First-principles data

Calculations on a (110)-oriented surface of B2 CoFe (#221) (8.0 Å film) with DFT (PBEsol) yield a γ_surf of 2.66 J/m^2.
With DFT (PBEsol), we obtain for NbSeBr (F-43m) a volume per atom of 22.8 Å³ per atom.
With rVV10, we obtain for MgGe5O6 (Pmm2) an average electron effective mass of 0.50 m₀.
Calculations on the (11-20) surface of RuCuAl4 (R-3m) (6.1 Å film) with DFT (r2SCAN) yield a work function of 4.39 eV.
Calculations on N substituting for O (site 4 of 5) in LaP3O9 (C2221) (1 in 18) with HSE06@PBE (remark: doubtful: differences from other cells or methods may come from unequal k-meshes, smearings or other settings) yield a highest spin moment of any atom of 0.282 Bohr magnetons.
With DFT (PBE), we obtain for a substitutional Si impurity (SiGe) in Ge (#164) (under -2% of biaxial strain in the (0001) plane, 1 in 36) a lattice constant a of 3.983 Å, a unit-cell parameter c of 6.740 Å, an average distance from the dopant site to its 4 nearest neighbors of 2.426 Å and a per-atom volume change ΔV/V0 of -0.188 %.
Calculations on Ni2AuAg (C2/m) with DFT (PBE) yield a lattice constant a of 8.848 Å, a unit cell dimension b of 2.773 Å, a unit-cell parameter c of 4.816 Å, a density of 12.06 g/cm^3, an average distance from each atom to its closest neighbor of 2.689 Å and an interaxial angle β in the conventional cell of 100.3 deg.
With DFT (PBEsol), we obtain for a neutral C vacancy defect (VC) (site 3 of 4) in TaSi₃C₄ (#8) (24-atom cell) an electronic DOS in a window of about ±0.4 eV centered on the Fermi energy of 0.276 states/eV per atom.